Simulation summary

Formula  Space group  Functional  Result
hexagonal SrMn2Pt3  P6/mmm  r2SCAN meta-GGA  mean Bader basin volume (Sr) 18.1 Å³; mean Bader basin volume (Mn) 12.1 Å³; mean Bader basin volume (Pt) 23.4 Å³
Zr2MnAl  P4/mmm  r2SCAN meta-GGA  mean Bader basin volume (Zr) 17.8 Å³; mean Bader basin volume (Mn) 19.6 Å³; mean Bader basin volume (Al) 21.4 Å³
orthorhombic Ti5Co6Ni  Immm  r2SCAN meta-GGA  mean Bader basin volume (Ti) 9.6 Å³; mean Bader basin volume (Co) 15.4 Å³; mean Bader basin volume (Ni) 13.3 Å³
tetragonal Pt  I4/mmm  r2SCAN meta-GGA  mean Bader basin volume (Pt) 16.3 Å³
orthorhombic Mg5Bi  Cmmm  r2SCAN meta-GGA  mean Bader basin volume (Mg) 17.6 Å³; mean Bader basin volume (Bi) 53.8 Å³
Ta2FeB2  Cmmm  r2SCAN meta-GGA  mean Bader basin volume (Ta) 12.8 Å³; mean Bader basin volume (Fe) 13.0 Å³; mean Bader basin volume (B) 9.0 Å³
Fr2MgZn3F12  R-3m  r2SCAN meta-GGA  mean Bader basin volume (Fr) 39.8 Å³; mean Bader basin volume (Mg) 4.5 Å³; mean Bader basin volume (Zn) 7.5 Å³; mean Bader basin volume (F) 14.2 Å³
monoclinic C8H3F2MnO5  P2_1/c  r2SCAN+rVV10  mean Bader basin volume (Mn) 8.0 Å³; mean Bader basin volume (H) 6.5 Å³; mean Bader basin volume (C) 9.6 Å³; mean Bader basin volume (O) 19.2 Å³; mean Bader basin volume (F) 14.4 Å³
monoclinic CsScP2S7  C2  r2SCAN+rVV10  mean Bader basin volume (Cs) 37.4 Å³; mean Bader basin volume (Sc) 10.2 Å³; mean Bader basin volume (P) 10.1 Å³; mean Bader basin volume (S) 30.5 Å³
cubic V6CoGa  Pm-3  r2SCAN meta-GGA  mean Bader basin volume (V) 11.6 Å³; mean Bader basin volume (Co) 16.3 Å³; mean Bader basin volume (Ga) 16.6 Å³
tetragonal Mg3Au4In  P4/mmm  r2SCAN meta-GGA  mean Bader basin volume (Mg) 5.7 Å³; mean Bader basin volume (Au) 27.4 Å³; mean Bader basin volume (In) 17.6 Å³
monoclinic CuGe2As3  Cc  r2SCAN meta-GGA  mean Bader basin volume (Cu) 15.7 Å³; mean Bader basin volume (Ge) 19.7 Å³; mean Bader basin volume (As) 25.6 Å³
trigonal Au4In3Sn3  P3m1  r2SCAN meta-GGA  mean Bader basin volume (Au) 25.2 Å³; mean Bader basin volume (In) 21.6 Å³; mean Bader basin volume (Sn) 23.5 Å³
orthorhombic Nb3BP  Cmcm  r2SCAN meta-GGA  mean Bader basin volume (Nb) 14.2 Å³; mean Bader basin volume (B) 12.0 Å³; mean Bader basin volume (P) 18.2 Å³
tetragonal Cu2MnAlSe4  I-4  r2SCAN meta-GGA  mean Bader basin volume (Cu) 14.9 Å³; mean Bader basin volume (Mn) 14.7 Å³; mean Bader basin volume (Al) 6.5 Å³; mean Bader basin volume (Se) 31.3 Å³
BaCa3Au2  C2/m  r2SCAN meta-GGA  mean Bader basin volume (Ba) 32.0 Å³; mean Bader basin volume (Ca) 22.1 Å³; mean Bader basin volume (Au) 52.5 Å³
tetragonal BaAgGa2Al  I-4m2  r2SCAN meta-GGA  mean Bader basin volume (Ba) 26.2 Å³; mean Bader basin volume (Ag) 23.4 Å³; mean Bader basin volume (Ga) 24.3 Å³; mean Bader basin volume (Al) 16.1 Å³
ZrNi2P2  P-3m1  r2SCAN meta-GGA  mean Bader basin volume (Zr) 13.2 Å³; mean Bader basin volume (Ni) 11.7 Å³; mean Bader basin volume (P) 17.5 Å³
orthorhombic ScGaTe3  Pnma  r2SCAN+rVV10  mean Bader basin volume (Sc) 11.8 Å³; mean Bader basin volume (Ga) 17.6 Å³; mean Bader basin volume (Te) 42.6 Å³
orthorhombic VOF3  Pca2_1  r2SCAN+rVV10  mean Bader basin volume (V) 6.7 Å³; mean Bader basin volume (O) 16.7 Å³; mean Bader basin volume (F) 14.4 Å³
tetragonal Sr2CaRh4Sb3  P-4m2  r2SCAN meta-GGA  mean Bader basin volume (Sr) 18.9 Å³; mean Bader basin volume (Ca) 12.9 Å³; mean Bader basin volume (Rh) 23.9 Å³; mean Bader basin volume (Sb) 25.7 Å³
tetragonal ZrV2Ru3  P4/mmm  r2SCAN meta-GGA  mean Bader basin volume (Zr) 14.3 Å³; mean Bader basin volume (V) 9.1 Å³; mean Bader basin volume (Ru) 18.7 Å³
NbBr5  P-1  r2SCAN+rVV10  mean Bader basin volume (Nb) 12.3 Å³; mean Bader basin volume (Br) 34.3 Å³
monoclinic MgRh2Zn8  C2/m  r2SCAN meta-GGA  mean Bader basin volume (Mg) 6.2 Å³; mean Bader basin volume (Rh) 18.7 Å³; mean Bader basin volume (Zn) 14.7 Å³
tetragonal Ba3Pd2O7  I4/mmm  r2SCAN meta-GGA  mean Bader basin volume (Ba) 22.3 Å³; mean Bader basin volume (Pd) 10.8 Å³; mean Bader basin volume (O) 12.4 Å³
hexagonal YPdAs  P6_3/mmc  r2SCAN meta-GGA  mean Bader basin volume (Y) 15.2 Å³; mean Bader basin volume (Pd) 21.4 Å³; mean Bader basin volume (As) 23.5 Å³
tetragonal V4WRu5  P4/mmm  r2SCAN meta-GGA  mean Bader basin volume (V) 9.0 Å³; mean Bader basin volume (W) 15.5 Å³; mean Bader basin volume (Ru) 17.0 Å³
orthorhombic LaYAu  Amm2  r2SCAN meta-GGA  mean Bader basin volume (La) 27.1 Å³; mean Bader basin volume (Y) 20.3 Å³; mean Bader basin volume (Au) 39.6 Å³
triclinic CsNH2  P1  r2SCAN meta-GGA  mean Bader basin volume (Cs) 39.9 Å³; mean Bader basin volume (N) 22.3 Å³; mean Bader basin volume (H) 6.4 Å³
CsKFeCl4  P21  r2SCAN+U+rVV10  mean Bader basin volume (Cs) 38.2 Å³; mean Bader basin volume (K) 21.1 Å³; mean Bader basin volume (Fe) 12.9 Å³; mean Bader basin volume (Cl) 34.0 Å³
ScNbNi14  P4/mmm  r2SCAN meta-GGA  mean Bader basin volume (Sc) 9.0 Å³; mean Bader basin volume (Nb) 12.3 Å³; mean Bader basin volume (Ni) 11.5 Å³
orthorhombic VNiPt4  Cmmm  r2SCAN meta-GGA  mean Bader basin volume (V) 8.5 Å³; mean Bader basin volume (Ni) 10.0 Å³; mean Bader basin volume (Pt) 16.5 Å³